DFT results

HISS run on ZnVSrF6 [P312, #149], (11-20) slab, film 5.4 angstroms in thickness finished: theoretical band gap Eg = 3.84 eV
DFT (r2SCAN) run on HT-PtTiGe, (010) slab, film 7.7 angstroms in thickness finished: theoretical band gap Eg = 0.00 eV
hybrid DFT (HSE06) run on TiMg6O8 [Fm-3m, #225], neutral H in an interstitial position, periodic cell with 30 atoms finished: theoretical width of the largest electronic gap close to EF = 3.938 eV, theoretical energy of the lowest unoccupied state relative to the highest occupied state = 0.523 eV, total spin magnetic moment of the cell = 1 μ_B, largest local magnetic moment (spin contribution) = 0.844 μ_B
DFT (PBEsol) run on AlZn3Ca [I4mm, #107], (100) slab, film 10.4 angstroms in thickness finished: E_surf = 1.06 J/m²
DFT (r2SCAN) run on Bi2ZnCaBa [Cmc21, #36] finished: lattice parameter a = 4.768 Å, b lattice parameter = 18.63 Å, c = 7.515 Å
DFT (PBEsol) run on TlLuS2 [R-3m, #166], (11-20) slab, film 3.9 angstroms in thickness finished: theoretical direct band gap = 2.395 eV
optPBE-vdW run on Ga5NPAs3 [Imm2, #44], (100) slab, film 7.6 angstroms in thickness finished: valence band maximum below the vacuum level = 4.96 eV
PET-OMAD-S (machine-learned potential) run on cotunnite PbCl2 [Pnma, #62], (001) slab, film 5.0 angstroms in thickness finished: E_surf = 0.24 J/m²
PET-MAD-S 1.6 (machine-learned potential) run on Mo5W4Nb [P4/mmm, #123], neutral Mo on the Nb site, 40-atom host supercell, chemical potentials taken from the elemental phases finished: defect formation energy = 0.24 eV
hybrid DFT (HSE06) run on MgRhSb [F-43m], (110) surface, 10.9 Å film finished: theoretical band gap Eg = 0.00 eV
DFT (r2SCAN) run on Au2Y [I4/mmm, #139] finished: DOS within ~0.2 eV of EF = 0.354 states/eV per atom, average Fermi velocity = 6.690 10⁵ m/s
HISS run on Al5Mn2 [R-3m, #166], neutral Al monovacancy (14-fold site), periodic cell with 28 atoms finished: DOS within ~0.4 eV of EF = 0.295 states/eV per atom
DFT (PBEsol) run on Al2ZnNi5 [Cmmm, #65] finished: DOS within ~0.4 eV of EF = 0.451 states/eV per atom
DFT (r2SCAN) run on Al3Nb2 [C2/m, #12], (001) slab, film 14.3 angstroms in thickness finished: E_surf = 2.84 J/m²
HISS run on SnTiMg2 [P4/mmm, #123] finished: DOS within ~0.4 eV of EF = 0.400 states/eV per atom
hybrid DFT (HSE06) run on Sn2SSe [R3m, #160], neutral S monovacancy, 28-atom host supercell, chemical potentials taken from the elemental phases (remark: doubtful: it includes the strain energy of another functional's geometry) finished: defect formation energy = 2.12 eV
SOGGA run on Ag9In4 [P-43m], neutral Ag interstitial, 52-atom cell (remark: doubtful) finished: DOS within ~0.4 eV of EF = 0.240 states/eV per atom
hybrid DFT (HSE06) run on VCu2RbS4 [Ama2, #40], Tl dopant on a Rb site, 1 out of 4 finished: substitutional energy = 1.97 eV
DFT (r2SCAN) run on FeCo2Pt, (100) film, about 7 Å thick, with Mn for the outermost Fe finished: magnetic moment per atom = 1.93 μ_B/atom
hybrid DFT (HSE06) run on GeBiSbTe4 [Pm], sheet, 1 layer finished: theoretical band gap Eg = 0.65 eV; vs lab value: bulk GeBiSbTe4 (trigonal, R-3m): band gap 0.2 eV
hybrid DFT (HSE06) run on RbErO2 [R-3m], Zr substituting for Er, 1 in 7 (remark: doubtful) finished: total spin magnetic moment of the cell = 18 μ_B, largest local magnetic moment (spin contribution) = 2.958 μ_B
DFT (r2SCAN) run on SiC [P42/mnm, #136] finished: bulk modulus B = 213 GPa; vs lab value: SiC (3C, F-43m): bulk modulus 218 GPa (XRD)
DFT (r2SCAN) run on triclinic CuWO4 [P-1], (100) surface, 4.6 Å film (remark: not the ground state) finished: magnetic moment per atom = 0.17 μ_B/atom
SevenNet-l3i5 (machine-learned potential) run on GaAlBe2Si2N6 [P1, #1] finished: shear modulus (VRH average) = 135.9 GPa, Hill-averaged Young's modulus = 334.2 GPa, highest Gamma-point phonon wavenumber of the calculated cell = 846.9 cm-1, mixing enthalpy with respect to Cc BeAlSiN3 and Cc BeGaSiN3 = -0.388 meV/atom, νH = 0.230, longitudinal wave velocity of the polycrystalline aggregate = 10.13 km/s